- orthorhombic NiYGe(011) surface (Imm2): r2SCAN meta-GGA (remark: on the YNi side of (011), next to Ni and Y) r2SCAN energy of CH4 fragments coadsorbed on neighboring sites -0.11 eV
- half-Heusler GaPtTa(210) surface: r2SCAN meta-GGA (remark: on (210), nearest to Ta) r2SCAN energy of CH4 fragments coadsorbed on neighboring sites -1.28 eV